We ran r2SCAN molecular dynamics on the recoil ejection of SiF from the surface of Si(100)-2×1 passivated with one OH/H pair per dimer, OH aligned along one side of the row, after OH-to-F exchange at 3.4 nm⁻² (1.18 nm² cell, 0 K, one simulation of a 8.666 eV kick along the outward normal to the whole SiF unit, which is anchored by 3 Si-Si bonds and whose Si sits 1.51 Å below the top atom) and found that its kinetic energy of the SiF along the normal (at 100.3 fs) is 1.07 eV, its kinetic energy of the SiF along the normal (at 125.8 fs) is 0.79 eV and its kinetic energy of the SiF along the normal (at 155.8 fs) is 0.61 eV.